HCOO adsorbed on Ru(0001) precovered with 0.6 cymene per nm², 1.59 nm² cell, cymene: p-cymene
functional: RPBE//rev-vdW-DF2
remark: the same calculation in rev-vdW-DF2 missed its lab check on clean surfaces; the clean surface's cell may differ in width
shift in adsorption energy vs. the clean surface (positive if weaker): 0.05 eV

CHOH on Cl-precovered Mo(110) (8.9 Cl/nm²), 1.12 nm² cell
functional: RPBE//rev-vdW-DF2
remark: the same calculation in rev-vdW-DF2 missed its lab check on clean surfaces; an adsorbed state may be short-lived
shift in adsorption energy vs. the clean surface (positive if weaker): 1.59 eV